Task: estimate the hybrid DFT (HSE06) result for interstitial C in amorphous Si3N4 (mean over sites) (remark: this method missed its lab check in oxides; a learned potential made the glass).
Answer: vertical transition level (-1 → -2) relative to the valence band maximum 3.58 eV, E_CBM − ε_vert(-1→-2) 0.69 eV, vertical transition level (-2 → -1) relative to the valence band maximum 0.83 eV and E_CBM − ε_vert(-2→-1) 3.47 eV

Task: estimate the hybrid DFT (HSE06) result for a substitutional nickel impurity at the hafnium site (NiHf) in HfSiO glass (atomic ratio Hf:Si:O = 16.7:16.7:66.7) (mean over sites) (remark: this method missed its lab check; a learned potential made the glass).
Answer: vertical transition level (-2 → -1) relative to the valence band maximum 0.66 eV, E_CBM − ε_vert(-2→-1) 5.29 eV, vertical transition level (-3 → -2) relative to the valence band maximum 3.73 eV and E_CBM − ε_vert(-3→-2) 2.21 eV